crystal	system	functional	remark	net charge per unit area of the B from Bader analysis [e/nm²]
CsCl-type RuAl(110) / 7.9 B atoms nm⁻² / CsCl-type RuAl(110)	stack order bottom → top, close-packed rows ∥	r²SCAN	an idealized interface	-2.8